* VTa2NbC4 in #166, W dopant on a Nb site, sublattice concentration 1/4: rev-vdW-DF2 electronic density of states near the Fermi level (within about 0.4 eV) 0.392 states/eV per atom
* LaRuPd2Al4 in R-3m: DFT-LDA electronic density of states near the Fermi level (within about 0.4 eV) 0.437 states/eV per atom
* Pb2ZrNbO6 in #160: DFT-LDA electronic density of states near the Fermi level (within about 0.4 eV) 0.373 states/eV per atom
* corundum-type V2O3 in R-3c: DFT-LDA electronic density of states near the Fermi level (within about 0.4 eV) 0.826 states/eV per atom, degree of spin polarisation around E_F 48.29 %, maximum spin magnetic moment on a single atom 1.283 μB [experiment: ordered moment 1.2 μB (for V)]